1. isolated slab of 6 cation layers cleaved from bulk rutile TiO2 (P42/mnm) along the (100) plane, 1 O per face swapped for 2 Cl each, both faces, 2×2 cell of area 54 Å²: LDA on r²SCAN+rVV10 geometries (remark: not checked against measurements; these methods wrongly put other TiO2 phases below rutile) ΔE vs. bulk rutile (P42/mnm) and free HCl, H2O, 0 K 222.9 meV per cation